Computed values

Crystal & Space group & Case & Theory & Remark & Surface energy γ [J/m2] & measured \\
\hline
Ag2 Au3 In1(11-20) surface & P-6m2, no. 187 & 7.4-Å-thick slab & PBEsol & - & 0.90 & - \\
Ca1 Ga1 Rh2 Si1(100) surface & P4/nmm, no. 129 & 6.2-Å-thick slab & PBEsol & - & 1.50 & - \\
thortveitite-type scandium pyrogermanate(110) surface & C2/m, no. 12 & 5.1-Å-thick slab & HSEsol & doubtful: it includes the strain energy of another functional's geometry & 1.08 & - \\
Co1 Ni2(001) surface & I4$_{1}$/amd, no. 141 & 10.3-Å-thick slab & BEEF-vdW & doubtful: it includes the strain energy of another functional's geometry & 2.40 & - \\
MgIn2Se4 & I-42m & (101) surface, 10.3 Å film & r2SCAN+SOC & doubtful: it includes the strain energy of another functional's geometry & 0.49 & - \\
Hf2Pt3 & I4/mmm & (001) surface, 21.8 Å film & r2SCAN & - & 2.18 & - \\
ZrO2 & Pca21 & (110) surface, 10.9 Å film & r2SCAN+D3(BJ)-ATM & - & 1.81 & ZrO2 (amorphous): mean surface energy 0.7 J/m² (surface enthalpy, derived from experimental data) \\
InGaPAs & Pmm2 & (010) surface, 10.2 Å film & r2SCAN & - & 0.69 & - \\
Fe1 Nb8(001) surface & Fmmm, no. 69 & 20.5-Å-thick slab & r2SCAN & doubtful: it includes the strain energy of another functional's geometry & 2.35 & - \\
Se3 Ti2(10-11) surface & R-3c, no. 167 & 10.3-Å-thick slab & optPBE-vdW & doubtful: it includes the strain energy of another functional's geometry & 0.82 & - \\
Na2Cu2ZrS4 & C2/m & (010) surface, 5.5 Å film & r2SCAN & - & 0.74 & - \\
Cd4 Hg1 S4 Se1(010) surface & Cm, no. 8 & 4.2-Å-thick slab & SOGGA & doubtful: it includes the strain energy of another functional's geometry & 0.30 & - \\
Ir2Co2NiAl5 & P2/m & (110) surface, 5.3 Å film & r2SCAN & - & 2.73 & - \\
Mg1 O3 Zn2(11-20) surface & P-3m1, no. 164 & 6.0-Å-thick slab & OFR2 & doubtful: it includes the strain energy of another functional's geometry & 1.80 & - \\
Co3Ag2Cu2 & I4mm & (100) surface, 5.3 Å film & EAM (force field) & - & 1.47 & - \\
Fe1 Mn1 Ta2(110) surface & P4/mmm, no. 123 & 8.6-Å-thick slab & r2SCAN & - & 2.79 & - \\
NaAuI3 & C2/m & (010) surface, 8.1 Å film & HSE06 & - & 0.03 & - \\
InNbO$_{4}$ (indium niobate) & P2/c, no. 13 & (001) facet, 10.3-Å-thick slab & r2SCAN & doubtful: it includes the strain energy of another functional's geometry & 1.37 & - \\
Nb1 Si2 Ta2(100) surface & P4/mbm, no. 127 & 13.4-Å-thick slab & r2SCAN & - & 2.57 & - \\
As1 Br6 K1 Li2(11-20) surface & R-3, no. 148 & 13.4-Å-thick slab & LDA & doubtful: it includes the strain energy of another functional's geometry & 0.24 & - \\
In2 Mn1 Se6 Zr2(110) surface & C2/m, no. 12 & 10.9-Å-thick slab & SevenNet-0 (machine-learned potential) & - & 0.35 & - \\
Ti2Ir3Sn2 & R3m & (11-20) surface, 11.0 Å film & r2SCAN & - & 1.39 & - \\
ZrAuAl2 & Cmcm & (010) surface, 15.3 Å film & HISS & doubtful: it includes the strain energy of another functional's geometry & 1.75 & - \\
TiNbMo2N4 & P-6m2 & (11-20) surface, 4.3 Å film & MACE-MPA-0 (machine-learned potential) & - & 2.10 & - \\
Ga2 Mo2 Ti1(100) surface & P4/mbm, no. 127 & 6.7-Å-thick slab & r2SCAN+SOC & doubtful: it includes the strain energy of another functional's geometry & 2.74 & - \\
Au8 Pd1(110) surface & I4/mmm, no. 139 & 6.1-Å-thick slab & PET-MAD-S 1.6 (machine-learned potential) & - & 1.08 & - \\
C1 F2 Y2(11-20) surface & P-3m1, no. 164 & 10.9-Å-thick slab & WC & doubtful: it includes the strain energy of another functional's geometry & 1.60 & - \\
Ga4 N1 P2 Sb1(11-20) surface & P3m1, no. 156 & 5.7-Å-thick slab & r2SCAN & - & 0.40 & - \\
As1 Ba2 Bi1 Cd1(110) surface & Cmc2$_{1}$, no. 36 & 4.6-Å-thick slab & PET-OMAD-S (machine-learned potential) & - & 0.46 & - \\
Ca1 Zn5 Zr4(110) surface & P4/mmm, no. 123 & 4.7-Å-thick slab & r2SCAN & - & 1.51 & - \\
NiAs-type titanium monosulfide(11-20) surface & - & 11.2-Å-thick slab & MACE-MPA-0 (machine-learned potential) & - & 1.13 & - \\
hexagonal Laves phase ZrV$_{2}$(10-10) surface & - & 13.4-Å-thick slab & vdW-DF2 & doubtful: it includes the strain energy of another functional's geometry & 1.83 & - \\